First-principles data

Formula & Symmetry & Case & Functional & Remark & Result \\
\hline
β-Si3N4 & P63/m & interstitial Al & DD-RSH-CAM & a lower state may be missing; a further charge may be stable; this method missed its lab check & highest stable charge 3 e \\
ferroelectric LiNbO3 & - & C_O & r2SCAN with HSE06 band edges & a further charge may be stable & highest stable charge 4 e; lowest stable charge -2 e \\
diamond-cubic Ge & - & Cu_Ge & HSE06 & a further charge may be stable; this method missed its lab check & highest stable charge 0.00 e \\
zinc-blende AlP & - & C_i & HSE06 & a lower state may be missing; a charge may not be stable; this method missed its lab check & highest stable charge 2 e; lowest stable charge -2 e \\
zinc-blende BN & - & Ta_i & DD-RSH-CAM & a lower state may be missing; the guest may have taken a host atom's site; a further charge may be stable; this method missed its lab check & highest stable charge 5 e \\
rutile TiO2 & P4_2/mnm & Li_i & DD-RSH-CAM & a lower state may be missing; a further charge may be stable; this method missed its lab check & highest stable charge 1 e; lowest stable charge 0.00 e \\
tetragonal perovskite PbTiO3 & - & Si_O, lattice site of multiplicity 1 and Wyckoff letter b, bonded to 1 Ti, bond lengths averaging 1.76 Å & r2SCAN with HSE06 band edges & a charge may not be stable; a further charge may be stable & highest stable charge 6 e; lowest stable charge -2 e \\
ZnInGaO4 & R3m & Y_Zn & DD-RSH-CAM & a further charge may be stable; this method missed its lab check & highest stable charge 1 e; lowest stable charge 0.00 e \\
zinc-blende InP & F-43m & interstitial N & HSE06 & a lower state may be missing; this method missed its lab check & highest stable charge 1 e; lowest stable charge 0.00 e \\
ordered In0.125Al0.875N & Cm & As_Al, alloy with ordered site occupancy, 2a crystallographic site with 4 adjacent nitrogen atoms, 1.91 Å away on average & DD-RSH-CAM & - & highest stable charge 2 e; lowest stable charge -2 e \\
InSb-I & - & Si_i & HSE06 & a lower state may be missing; this method missed its lab check & highest stable charge 2 e; lowest stable charge 0.00 e \\
tetragonal perovskite BaTiO3 & - & Y_Ba & r2SCAN with HSE06 band edges & the perfect host is probably unstable at 0 K; a further charge may be stable; this method missed its lab check & highest stable charge 1 e; lowest stable charge 0.00 e \\
tausonite (SrTiO3) & - & Co_i & r2SCAN with HSE06 band edges & a lower state may be missing; a further charge may be stable & highest stable charge 4 e; lowest stable charge 0.00 e \\
sinoite (Si2ON2) & - & F_i & r2SCAN with HSE06 band edges & a lower state may be missing & highest stable charge 1 e; lowest stable charge -1 e \\
argutite (GeO2) & - & Al_Ge & r2SCAN with HSE06 band edges & a further charge may be stable; this method missed its lab check & highest stable charge 0.00 e; lowest stable charge -1 e \\
baddeleyite-type HfO2 & - & Al_i & r2SCAN with HSE06 band edges & a lower state may be missing; a further charge may be stable & highest stable charge 3 e; lowest stable charge 1 e \\
CuAu-ordered Ga0.5Al0.5As & P-4m2 & P_i, ordered phase of the alloy & HSE06 & a lower state may be missing; a further charge may be stable; this method missed its lab check & highest stable charge 1 e; lowest stable charge -1 e \\
cubic BAs & - & Be_B & r2SCAN with HSE06 band edges & this method missed its lab check & highest stable charge 0.00 e; lowest stable charge -1 e \\
C & Fd-3m & Er on C's site & r2SCAN with HSE06 band edges & this method missed its lab check & highest stable charge 2 e; lowest stable charge -1 e \\
ZB GaAs & - & Si_i & DD-RSH-CAM & a lower state may be missing; a further charge may be stable; this method missed its lab check & highest stable charge 2 e \\
low quartz (SiO2) & - & Zn_Si & r2SCAN with HSE06 band edges & a further charge may be stable & highest stable charge 0.00 e; lowest stable charge -2 e \\
sapphire (Al2O3) & - & Y_Al & r2SCAN with HSE06 band edges & - & highest stable charge 1 e; lowest stable charge 0.00 e \\
zinc-blende InAs & F-43m & Be_In & DD-RSH-CAM & this method missed its lab check & highest stable charge 0.00 e; lowest stable charge -1 e \\
GaAl7N8 & Cm & Ru on Al's site, an ordered alloy, on the 4b site with 4 N neighbours at a mean 1.89 Å & r2SCAN with HSE06 band edges & a charge may not be stable & highest stable charge 3 e \\